Calculated properties

Task: estimate the rigid-ion Morse (force field) result for a (010) slab of monoclinic zirconium dioxide (space group P2₁/c) (film thickness 10.5 Å).
Answer: surface energy 3.9 J/m^2
Experimentally, ZrO2 (monoclinic, P21/c) has a mean surface energy of 3.4 J/m² (surface enthalpy, anhydrous surface, averaged over facets, calorimetry on nanoparticles).

Q: What does PET-OMat-S+D3(BJ) (machine-learned potential) give for a (111) slab of cubic potassium hexachloropalladate(IV) (K₂PdCl₆) (space group Fm3̄m) (film thickness 5.7 Å)?
A: The surface energy is 0.2 J/m^2.